First-principles data

Pb2SeTe in P4mm (+0.5% uniaxial strain along [001]) was studied in GFN1-xTB (tight binding) (remark: without LO-TO splitting), where its highest phonon wavenumber at q = 0 (without LO–TO splitting) equals 152 cm-1.